[DFT (r2SCAN)] ZrV6Ge6 (P6/mmm): occupation n_4p per Ge atom = 2.9, centre of gravity of the occupied Ge 4p states with respect to the Fermi energy = -3.46 eV